DFT results

LiC₂O₂ [No. 12], biaxial ε_∥ = +1%, (010) plane by mBEEF -> energy relative to the unstrained structure -0.390 meV/atom, mean in-plane stress σ_∥ (positive = tensile) 1.056 GPa
Cd₄SnSe₅ [No. 139], +2% axial strain in the [110] direction by PET-MAD-S 1.6 (machine-learned potential) -> energy relative to the unstrained structure 2.353 meV/atom, σ (uniaxial, tension positive) 1.579 GPa
KB₃S₅ [No. 1], -2.4% axial strain in the [010] direction by DFT (PBEsol) -> energy relative to the unstrained structure 4.927 meV/atom, σ (uniaxial, tension positive) -3.269 GPa
Y₂ScInN₄ [No. 65], [010] axis strained by -3%, remaining dimensions unchanged by DFT (PBEsol) -> energy relative to the unstrained structure 12.78 meV/atom, σ (uniaxial, tension positive) -10.70 GPa
WAlO₄ [No. 65], biaxial ε_∥ = +1.2%, (010) plane by MACE-MPA-0 (machine-learned potential) (remark: doubtful: it relaxed to a cell whose proportions differ from the given one's by over 8%) -> energy relative to the unstrained structure 3.653 meV/atom, mean in-plane stress σ_∥ (positive = tensile) 4.519 GPa
alpha-lithia, [110] axis strained by +2.4%, remaining dimensions unchanged by rigid-ion Morse (force field) -> energy relative to the unstrained structure 2.917 meV/atom, σ (uniaxial, tension positive) 4.616 GPa
IrO2 [P42/mnm], -3% uniaxial strain along [001] by SevenNet-0 (machine-learned potential) -> energy relative to the unstrained structure 6.970 meV/atom, σ (uniaxial, tension positive) -6.677 GPa
CaBi [P63/mmc], +1.6% biaxial strain in the (0001) plane by DFT (r2SCAN) (remark: doubtful) -> energy relative to the unstrained structure 4.708 meV/atom
TiSi4TaC6 [P3m1], -1.2% biaxial strain in the (10-10) plane by DFT (r2SCAN) -> energy relative to the unstrained structure 4.829 meV/atom, mean in-plane stress σ_∥ (positive = tensile) -5.786 GPa
cubic BAs [F-43m], +1.5% uniaxial strain along [001] by DFT (LDA) -> energy relative to the unstrained structure 2.308 meV/atom, σ (uniaxial, tension positive) 3.887 GPa
Sn2Si7C [R3m], +1.5% biaxial strain in the (0001) plane, other dimensions held by MACE-MPA-0 (machine-learned potential) -> energy relative to the unstrained structure 4.743 meV/atom, mean in-plane stress σ_∥ (positive = tensile) 2.344 GPa
Fe₃Ga [No. 71], -1% axial strain in the [010] direction by DFT (LDA) (remark: doubtful) -> energy relative to the unstrained structure 0.394 meV/atom, σ (uniaxial, tension positive) -1.002 GPa